Simulation summary

| Formula | Symmetry | System | Method | Remark | Result |
|---|---|---|---|---|---|
| MgLaCu2 | P6_3/mmc, hexagonal | (10-10) surface plane, 7.9 Å thin film | HSE03 | doubtful | electronic density of states near the Fermi level (within about 0.2 eV) 0.632 states/eV per atom |
| HfSn2S6 | - | Bi(Sn) in a sheet, 1 in every 8 substituted | r2SCAN+rVV10 | - | vacuum work function 6.73 eV |
| FeNi2 | Cmcm, orthorhombic | (0 0 1) surface plane, 7.0 Å thin film | r2SCAN | - | electronic density of states near the Fermi level (within about 0.2 eV) 0.715 states/eV per atom; spin polarization near the Fermi level -58.34 %; largest single-site spin moment (m_max) 3.293 μ_B |
| scandium aluminate perovskite | Pnma, orthorhombic | (1 0 0) surface plane, 7.8 Å thin film | mBEEF | doubtful: it includes the strain energy of another functional's geometry | specific surface energy 1.68 J m-2 |
| SrY2Te4 | Cmcm, orthorhombic | Se(Te) (next to 4 Y), 1 in every 16 substituted | EV93 | - | theoretical largest spacing between adjacent energy levels near the Fermi level 0.777 eV; theoretical E_gap (HOMO-LUMO) 0.777 eV |
| Zr4AgZn | P4/mmm, tetragonal | neutral Zn(Zr) (13-fold site), 24-site supercell, all Δμ = 0 relative to the elemental phases | PBEsol | - | energy of formation 0.01 eV |
| Au3Ag2In | Pmmn | (100) surface, 9.6 Å film | OFR2 | - | electronic density of states near the Fermi level (within about 0.2 eV) 0.331 states/eV per atom |
| ordered Ba0.5Sr0.5Sn2O3 | Amm2, orthorhombic | - | vdW-DF2 | doubtful: the cell and its end members may not have kept one structure | formation energy referenced to the Cmcm phases of BaSn2O3 and SrSn2O3 -1.062 meV atom⁻¹ |
| SnPtS2Se2 | C2/m, monoclinic | two-dimensional structure, 1 monolayer | r2SCAN+D3(BJ) | - | E_form -0.42 eV/atom |
| Hf5NbRu4 | P4/mmm, tetragonal | (1 0 1) surface plane, 12.6 Å thin film | HSE06 | doubtful: it includes the strain energy of another functional's geometry | specific surface energy 2.82 J m-2 |
| Zr6RhAl2 | P-62m, hexagonal | neutral V(Al), periodic cell with 27 atoms | PBEsol | - | electronic density of states near the Fermi level (within about 0.4 eV) 1.084 states/eV per atom |
| Ag5Cu4 | P31m, trigonal | (10-10) surface plane, 4.1 Å thin film | LDA | doubtful: it includes the strain energy of another functional's geometry | specific surface energy 1.50 J m-2 |
| Sn2Si6C7Ge | Cm, monoclinic | neutral V(Si) (site 6 of 6), 32-site supercell, all Δμ = 0 relative to the elemental phases | PET-OMAD-S (machine-learned potential) | doubtful: the cell, or its vacuum, may be too small for this result | energy of formation 5.74 eV |
| ZnVAlO4 | Imma, orthorhombic | Mg(V), 1 in every 4 substituted | r2SCAN | - | electronic density of states near the Fermi level (within about 0.4 eV) 0.189 states/eV per atom; spin polarization near the Fermi level 100 %; total magnetization of the cell 5 μ_B; largest single-site spin moment (m_max) 1.599 μ_B |
| cerium sesquisulfide | - | film with its surfaces parallel to the (001) planes, approximately 8 Å thick | PBEsol+SOC | - | electronic density of states near the Fermi level (within about 0.2 eV) 2.954 states/eV per atom; largest single-site spin moment (m_max) 0.857 μ_B; maximum absolute site-resolved orbital moment m_orb 0.780 μ_B |
| Cr2NiB2 | P4/mbm, tetragonal | C(B), 1 in every 16 substituted | r2SCAN-L | - | electronic density of states near the Fermi level (within about 0.4 eV) 0.755 states/eV per atom |